DFT results

crystal & symmetry & case & theory & result \\
\hline
Ni4AlAs2 & P42/mnm & - & DFT (r2SCAN) & enthalpy of formation -0.10 eV atom⁻¹ \\
AsSCl & Pnma & - & r2SCAN+rVV10 & average volume per atom 22.2 A^3/atom \\
LaRu2As2 & I4/mmm & no spin & DFT (r2SCAN) & bulk modulus B 110 GPa \\
Lu3TaO7 & P-1 & - & r2SCANh & net magnetic moment μ 0.00 μ_B/atom \\
NaCuF4 & C2/m & - & AFQMC on cohesion (with the RPA's size correction) & cohesive energy from auxiliary-field quantum Monte Carlo 3.28 eV atom⁻¹; correlation fraction of the cohesive energy (E_coh^corr/E_coh) 36 % \\
Mg2NiH4 & I-42m & - & DFT (r2SCAN) & net magnetic moment μ 0.00 μ_B/atom \\
PdAu2Bi3 & P63/mcm & - & DFT (r2SCAN) & shear modulus of elasticity 18 GPa; modulus of elasticity in tension 50 GPa \\
ThIr3Si2 & P6/mmm & - & DFT (r2SCAN) & enthalpy of formation -1.00 eV atom⁻¹ \\